Compound & Symmetry & System & Theory & Remark & Result \\
\hline
SrAgCuSi2 & I-4m2 & Pt substituting for Ag, 1 in 5 & r2SCAN+SOC & - & density of states within about 0.4 eV of the Fermi level 0.332 states/eV per atom \\
Ti$_{6}$Al$_{2}$P & P$\bar{6}$2m, No. 189 & neutral phosphorus-on-aluminum antisite defect (PAl), supercell of 54 atoms & HISS & - & density of states within about 0.4 eV of the Fermi level 0.481 states/eV per atom \\
Sr$_{2}$Pt$_{4}$NiGe$_{3}$ & P$\bar{4}$m2, No. 115 & - & BEEF-vdW & - & density of states within about 0.4 eV of the Fermi level 0.700 states/eV per atom \\
RuB$_{2}$ (ruthenium diboride) & Pmmn, No. 59 & calcium on the ruthenium site (CaRu), sublattice concentration 1/8 & DFT (r2SCAN) & - & density of states within about 0.4 eV of the Fermi level 0.266 states/eV per atom \\
YSc$_{2}$Hf$_{3}$C$_{5}$N & P1, No. 1 & - & DFT (LDA) & - & density of states within about 0.4 eV of the Fermi level 0.384 states/eV per atom \\
Ba$_{2}$CuO$_{3}$ & Immm, No. 71 & yttrium on the barium site (YBa), 10% Y doping & DFT-PBEsol & - & density of states within about 0.4 eV of the Fermi level 0.179 states/eV per atom \\
SrRuAlO$_{6}$ & P312, No. 149 & neutral oxygen vacancy (VO), supercell of 27 atoms & DFT-PBEsol & - & density of states within about 0.4 eV of the Fermi level 0.372 states/eV per atom; spin polarisation near the Fermi level 43.89 %; net spin moment of the cell 4.96 μB; largest spin moment on one atom 0.849 μB \\
RuPt$_{4}$NiGe$_{4}$ & Amm2, No. 38 & neutral germanium vacancy (VGe) (next to 6 Pt and 1 Ru), supercell of 30 atoms & DFT-PBEsol & - & density of states within about 0.4 eV of the Fermi level 0.524 states/eV per atom \\
TaNb$_{2}$WCo$_{8}$ & P3m1, No. 156 & vanadium on the niobium site (next to 12 Co, 1 Nb and 3 W), sublattice concentration 1/6 & DFT (r2SCAN) & - & density of states within about 0.4 eV of the Fermi level 1.417 states/eV per atom \\
Zr$_{3}$AlC$_{2}$ MAX phase & P6$_{3}$/mmc, No. 194 & - & r2SCAN-L & - & density of states within about 0.4 eV of the Fermi level 0.292 states/eV per atom \\
MgSc4Cu5 & P4/mmm & neutral Sc vacancy (site 1 of 2), 40-atom cell & DFT (LDA) & - & density of states within about 0.4 eV of the Fermi level 0.756 states/eV per atom \\
Zr$_{3}$RuAl$_{3}$Ge$_{2}$ & P31m, No. 157 & gallium on the germanium site (GaGe), sublattice concentration 1/6 & LDA (VWN) & - & density of states within about 0.4 eV of the Fermi level 0.533 states/eV per atom \\
ScTi$_{3}$ & Pmmn, No. 59 & neutral scandium-on-titanium antisite defect (ScTi) (site 1 of 2), supercell of 32 atoms & r2SCAN+D3(BJ)-ATM & - & density of states within about 0.4 eV of the Fermi level 1.124 states/eV per atom \\
Ti2Ta2Co & I4/mmm & - & optB86b-vdW & doubtful: the average over energy may be far from the value at the Fermi level itself, and can even change the other way & density of states within about 0.4 eV of the Fermi level 1.157 states/eV per atom \\
Cs$_{2}$IrClBr$_{5}$ & I4mm, No. 107 & neutral bromine vacancy (VBr) (site 1 of 2), supercell of 36 atoms & DFT (LDA) & - & density of states within about 0.4 eV of the Fermi level 0.782 states/eV per atom; spin polarisation near the Fermi level -14.91 %; net spin moment of the cell 2.648 μB; largest spin moment on one atom 0.423 μB \\
HfTiAu$_{8}$Zn$_{6}$ & Cmmm, No. 65 & - & SCAN & - & density of states within about 0.4 eV of the Fermi level 0.423 states/eV per atom \\